DFT results

[r²SCAN] Cu3AsS4 (P-43m): lattice parameter a = 5.260 Å
[DD-RSH-CAM + a hydrogenic model with r²SCAN's band mass] rhombohedral Sb2Te3 (R-3m), C on Te's site, on the 6c site with 3 Sb neighbours at a mean 3.00 Å (remark: an unsure finite-size correction; spin-orbit coupling matters here, and is left out; this method missed its lab check): transition level ε(0/-1) measured from the VBM = 0.00 eV, transition level ε(0/-1) measured down from the CBM = 0.28 eV, transition level ε(-1/-2) measured from the VBM = 0.00 eV, transition level ε(-1/-2) measured down from the CBM = 0.28 eV